{"formula": "Rb3CsAs4O8", "sg": "Pm, no. 6", "xc": "PBE+D3(BJ)", "energy of mixing from RbAsO2 and CsAsO2 in the Pbcm structure [meV/atom]": 4.355}